Q: What does r²SCAN give for TaPt₉In₂ (space group P4/mmm, No. 123)?
A: The D(E_F) is 0.38 per eV per atom.

Q: What does r²SCAN give for Zr₂AuZn₂ (space group C2/m, No. 12)?
A: The density of states at the Fermi level with spin-orbit coupling is 0.75 per eV per atom.

Task: estimate the r²SCAN result for CoIr₂Al₃ (space group P4/mmm, No. 123).
Answer: shortest Co–Al bond length 2.48 Å and shortest Ir–Al bond length 2.58 Å

Task: estimate the r2SCAN+U result for DyCrTeO₆ (space group P3̄1c, No. 163).
Answer: Curie-Weiss temperature Θ_CW (4f moments not included) -31 K